DFT results

When monoclinic Mo3ReS8 in Pm (+1.6% equibiaxial strain in (001)) is calculated with PBE+D3(BJ), the maximum first-shell bond length around molybdenum is 2.448 Å and the strain perpendicular to the (001) plane is -1.108 %.
We ran PET-OMat-S (machine-learned potential) on monoclinic Sn2PbSeTe2 in P21/m and found that its ΔEf is -0.38 eV/atom.
We ran PET-OMAD-S (machine-learned potential) on trigonal TiNbAlC in P-3m1 (ε = +3.6% along [0001], all other strain components zero) and found that its strain energy is 14.11 meV per atom and its uniaxial stress σ (positive in tension) is 8.714 GPa.
We ran PBE0@PBE on hexagonal ordered Ge1.5Si1.5N4 in P-6 (+1.5% equibiaxial strain in (0001)) and found that its calculated bandgap is 5.14 eV.
We ran PW91 on cubic Pd in Im-3m and found that its DOS within ~0.2 eV of EF is 1.243 states/eV per atom and its mean magnitude of the group velocity on the Fermi surface is 4.915 10⁵ m/s.
When orthorhombic ordered CrZr0.5Ti0.5N2 in Pmm2 (+0.5% [010] uniaxial strain) is calculated with PBEsol, the total magnetic moment per atom is 0.53 μ_B/atom.
When fergusonite YNbO4 in C2/c (ε = +2.25% along [001], all other strain components zero) is calculated with PBEsol, the lowest zone-center optical phonon frequency (negative if imaginary) is 128.9 cm-1, the ε∞ (isotropic average) is 4.882 and the n∞ (orientational average) is 2.210.
We ran PBE+D3(BJ) on AlB3N4 in Imm2 (at 6 GPa) and found that its cell parameter a is 2.619 Å, its lattice parameter b is 11.84 Å, its c lattice constant is 4.683 Å, its crystallographic density Dx is 2.639 g/cm3, its mean nearest-neighbour (NN) spacing is 1.491 Å and its smallest first-neighbour distance of nitrogen is 1.358 Å.
We ran PBE on orthorhombic Ba4Ni5P5 in Cmcm and found that its total magnetic moment per atom is 0.00 μ_B/atom.
We ran GFN1-xTB (tight binding) on β-Si3N4 in P63/m (ε = -3% along [1-100], all other strain components zero) and found that its calculated bandgap is 5.18 eV. As measured, unstrained Si3N4 (amorphous) has a band gap of 4.8 eV (photoelectron spectroscopy).
We ran PBE on orthorhombic ordered Ga0.5Al0.5As0.5Sb0.5 in Pmm2 and found that its calculated bandgap is 0.16 eV.
We ran SCAN on trigonal Ga3Te2S in P-3m1 (P3m1 chemical order, 17% hetero-pairs) (remark: doubtful: it includes the strain energy of another functional's geometry) and found that its ΔEf is -0.20 eV/atom.